Computed values

We ran optB88-vdW//r²SCAN+rVV10 on the reaction O-[C6H15Si]* + HfCl4 → O-HfCl3* + [C6H15Si]Cl at a full inhibitor layer of butyl(dimethylamino)dimethylsilane (bound by SiMe2(nBu)(NMe2) + H* → SiC6H15* + C2H7N; 2.5 per nm²) on amorphous HfO2 with 6.7 OH per nm² (1.19 nm² cell) (remark: not checked against measurements; one patch of a glass that a learned potential made) and found that its transition-state energy relative to the separated reactants is 1.48 eV, its Ea from the adsorbed state is 2.18 eV, its ΔEr for forming the adsorbed products from the non-interacting reactants is -0.58 eV and its energy of the separated products relative to the separated reactants is -0.08 eV.
When H2O adsorbed on a full inhibitor layer of butyl(dimethylamino)dimethylsilane (bound by SiMe2(nBu)(NMe2) + H* → SiC6H15* + C2H7N; 2.1 per nm²) on amorphous SiO2 film surface with an areal OH density of 4.1/nm² (simulation cell cross-section 1.45 nm²) is calculated with transition-state theory on rev-vdW-DF2//r²SCAN+rVV10 (remark: r2SCAN+rVV10 missed its lab check on layers' densities and losses; one patch of a glass that a learned potential made; the slab has a lower form), the log10(k_des/s⁻¹) for molecular desorption at 150 °C is 12.8.
When bis(tert-butylimido)bis(dimethylamido)molybdenum adsorbed on TiN(111) ending in a complete oxygen layer at the would-be nitrogen sites, with every third O atom bonded to H (simulation cell cross-section 1.62 nm²) is calculated with transition-state theory on optB88-vdW//r²SCAN+rVV10 (remark: not checked against measurements), the Arrhenius activation energy for molecular desorption (250 °C) is 1.49 eV, the log10(k_des/s⁻¹) for molecular desorption at 150 °C is 2.6, the log10(k_des/s⁻¹) for molecular desorption at 250 °C is 6.0, the log10(k_des/s⁻¹) for molecular desorption at 350 °C is 8.3 and the log10(k_des/s⁻¹) for molecular desorption at 450 °C is 10.0.
When the reaction C6H9* + H2 → BuCCH + H* at a full inhibitor layer of 1-hexyne (bound by BuCCH → C6H9* + ½ H2; 6.1 per nm²) on bare Cu(111) surface (simulation cell cross-section 1.48 nm²) is calculated with r²SCAN+rVV10, the H–C separation at the saddle point for the bond that forms is 1.37 Å, the interatomic H–H distance at the TS for a bond that breaks is 1.11 Å, the smallest of the 3 scissile carbon–copper bond distances at the transition state is 2.02 Å, the longest carbon–copper distance in the transition state among the 3 such bonds broken in the reaction is 2.73 Å, the lower bound on the magnitude of the imaginary vibrational frequency at the transition state is 1233 cm-1 and the zero-point energy difference between the transition state and the separated reactants is 0.01 eV.